Relaxed structures from a DFT study of Sc on Hf's site next to Zr on Hf's site in HfO2 (P21/c)

They can include metastable forms, forms that only their symmetry keeps from distorting, and reference structures, such as a clean host or a free molecule. Many lattices were held, and may come from another functional. Learned potentials proposed many of the starting structures, and made any amorphous part.

A supercell with the defect (46 Hf, 96 O, 1 Sc and 1 Zr atoms, charge -1), relaxed in r2SCAN:
144
Lattice="-4.2489 10.3633 -5.2169 4.2489 10.3633 5.2169 11.0918 -5.1816 -5.2374" pbc="T T T"
Zr 7.765 5.387 -8.934
O 6.158 6.522 -7.947
O 6.638 3.834 -7.723
O 6.658 9.031 -7.733
O 8.474 0.865 -7.035
O 3.364 6.054 -7.033
O 8.485 6.062 -7.019
O 8.477 11.237 -7.039
Hf 5.082 4.97 -6.756
Hf 5.084 10.141 -6.754
Hf 7.301 2.372 -6.32
Hf 2.17 7.563 -6.298
Hf 7.302 7.556 -6.321
O -1.219 8.655 -6.053
O 9.025 -1.72 -6.043
O 3.908 3.461 -6.034
O 9.016 3.46 -6.034
O 3.916 8.636 -6.037
O 9.022 8.648 -6.041
O 10.844 -3.916 -5.366
O 10.851 6.438 -5.352
O 10.819 11.618 -5.353
O 5.732 1.255 -5.344
O 10.841 1.262 -5.341
O 0.649 6.407 -5.346
O 5.737 6.437 -5.341
O 0.607 11.625 -5.334
O 5.73 11.617 -5.343
O 6.221 3.926 -5.115
O 1.142 9.119 -5.139
O 6.227 9.109 -5.119
O 8.044 1.721 -4.423
O 2.946 6.901 -4.417
O 8.047 6.907 -4.421
O -2.18 12.111 -4.414
O 2.928 12.075 -4.423
O 8.041 12.086 -4.425
Hf 9.772 -2.376 -4.153
Hf 9.772 7.988 -4.152
Hf 4.65 2.811 -4.137
Hf 9.765 2.806 -4.146
Sc -0.473 7.973 -4.148
Hf 4.654 7.99 -4.143
Hf -0.453 13.176 -4.133
Hf 4.642 13.165 -4.14
Hf 9.766 13.167 -4.149
Hf 6.866 0.215 -3.707
Hf 11.985 0.222 -3.717
Hf 1.741 5.414 -3.701
Hf 6.871 5.399 -3.708
Hf 11.98 5.397 -3.719
Hf 1.735 10.55 -3.706
Hf 6.869 10.579 -3.707
Hf 11.99 10.59 -3.724
Hf 6.869 15.764 -3.703
O 8.59 -0.872 -3.432
O 3.473 4.311 -3.422
O 8.588 4.312 -3.426
O -1.629 9.512 -3.401
O 3.483 9.497 -3.426
O 8.59 9.493 -3.432
O 3.476 14.673 -3.426
O 8.584 14.674 -3.429
O 5.305 1.338 -2.73
O 10.412 1.335 -2.735
O 0.206 6.496 -2.696
O 5.308 6.519 -2.732
O 10.413 6.511 -2.74
O 0.188 11.706 -2.725
O 5.304 11.699 -2.731
O 10.411 11.692 -2.738
O 5.297 16.881 -2.735
O 5.791 -1.337 -2.518
O 0.679 3.841 -2.501
O 5.792 3.849 -2.505
O 10.9 3.847 -2.509
O 5.793 9.031 -2.506
O 10.898 9.02 -2.514
O 0.714 9.057 -2.47
O 0.679 14.214 -2.501
O 5.789 14.211 -2.503
O 2.502 0.876 -1.807
O 7.616 0.867 -1.815
O 2.521 6.068 -1.812
O 7.616 6.051 -1.811
O 12.729 6.053 -1.827
O 2.51 11.241 -1.811
O 7.617 11.232 -1.814
O 2.506 16.409 -1.814
Hf 4.22 -0.235 -1.513
Hf -0.883 4.98 -1.53
Hf 4.219 4.968 -1.534
Hf 9.334 4.965 -1.532
Hf -0.887 10.131 -1.538
Hf 4.216 10.147 -1.531
Hf 9.339 10.146 -1.54
Hf -0.89 15.334 -1.522
Hf 4.227 15.329 -1.521
Hf 1.326 2.378 -1.095
Hf 6.432 2.367 -1.094
Hf 11.546 2.375 -1.1
Hf 1.315 7.561 -1.107
Hf 6.437 7.558 -1.096
Hf 11.558 7.557 -1.106
Hf 1.326 12.733 -1.095
Hf 6.437 12.738 -1.093
Hf 1.346 17.919 -1.074
O 3.045 3.469 -0.812
O 8.155 3.457 -0.82
O 13.256 3.468 -0.822
O 3.049 8.642 -0.81
O 8.159 8.642 -0.821
O 3.044 13.824 -0.809
O 4.873 6.438 -0.119
O 9.985 6.44 -0.128
O 4.871 11.614 -0.119
O 0.246 3.934 0.109
O 5.361 3.926 0.105
O 10.464 3.925 0.103
O 0.239 9.102 0.121
O 5.362 9.103 0.107
O 10.474 9.108 0.095
O 0.248 14.29 0.109
O 5.359 14.272 0.112
O 0.227 19.461 0.103
O 2.07 6.901 0.799
O 7.186 6.903 0.796
O 12.3 6.9 0.788
O 2.071 12.078 0.8
O 7.185 12.082 0.797
O 2.04 17.255 0.791
Hf 3.788 7.987 1.082
Hf 8.905 7.992 1.075
Hf 3.79 13.169 1.084
Hf 6.008 5.4 1.517
Hf 6.007 10.576 1.52
O 2.613 4.318 1.8
O 2.605 9.488 1.802
O 7.73 9.497 1.788
O 2.612 14.67 1.802
O 4.439 6.515 2.491
O 4.434 11.694 2.488
O 4.92 9.032 2.714
Hf 3.358 10.144 3.693
